magnesium cobaltite in No. 59; r²SCAN; computed band gap: 1.5 eV
zirconium monocarbide in No. 194, at p = 5 GPa; r²SCAN+rVV10+SOC; computed band gap: 0.0 eV
MgZn2Se3 in P3m1; HSE06@PBE; computed band gap: 2.5 eV
W2Mo2S3Se5 in Cm, +2% biaxial strain in the (100) plane, other dimensions held; GFN1-xTB (tight binding); computed band gap: 1.2 eV
NbTaSe5 in No. 31; LAK; computed band gap: 1.1 eV
SnNiCu2 in No. 225; optB86b-vdW; computed band gap: 0.0 eV
ordered Hf0.5Ti0.5O2 in No. 18; r²SCAN0; computed band gap: 5.5 eV; vs measured: Hf0.5Ti0.5O2 (orthorhombic, Pbcn): optical gap 3.42 eV (nanostructure, nanocrystalline sputtered film, allowed indirect transition, optical transmission)
ordered Ta0.5Nb0.5Ni3 in No. 25, ε_biax = +1.5% in the (100) plane, all other strains zero; WC; computed band gap: 0.0 eV